DFT results

- tetragonal strontium titanium trioxide, Sr monovacancy, charge -1, spin 1/2, about C1 symmetry, nucleus: Sr with 12 O at 2.62 to 2.87 Å, 2.72 Å from the atom with the most spin: PBEsol on HSE06 geometries (remark: this charge is never the stable one; some of the distortion may be the host's own) nuclear quadrupole coupling constant of ⁸⁷Sr 5.59 MHz, Voronoi atomic spin population ρ -0.003 electrons